PBE run on monoclinic Al7 Cu1 (P2/m) finished: D(E) averaged from about 0.4 eV below to about 0.4 eV above EF = 0.388 states/eV per atom
PET-MAD-S 1.6 (machine-learned potential) run on HfZrO4 (P21/m), (010) surface, 7.1 Å film finished: surface energy γ = 1.23 J m⁻²
LDA run on orthorhombic Bi2 Ca1 (Cmcm), (001) face, slab thickness = 9.0 Å finished: D(E) averaged from about 0.2 eV below to about 0.2 eV above EF = 0.439 states/eV per atom
PBE+D3(BJ) run on trigonal S5 Se1 Sn3 (P3m1), tellurium replacing sulfur (TeS) (site 1 of 5), 1/20 substitution finished: ΔE_sub = 0.89 eV
PBEsol run on monoclinic Na1 Sb1 Se1 Te1 (P2/m) finished: average distance from Te to its 6 nearest neighbors = 3.050 Å, average distance from Se to its 6 nearest neighbors = 3.056 Å
PBEsol run on orthorhombic zirconia (Pca21), (100) face, slab thickness = 10.6 Å finished: E_vac − E_CBM = 3.38 eV; vs measured: ZrO2 (phase not stated): electron affinity = 2.07 eV
PBEsol run on monoclinic C2 Hf3 N1 (C2/m) finished: cell volume per atom = 11.9 Å^3/atom
PBE+D3(BJ) run on orthorhombic ordered W0.5Mo0.5Te2 (Pmn21), 2D slab, 4 layers thick finished: density of states at the Fermi energy = 0.226 states/eV per atom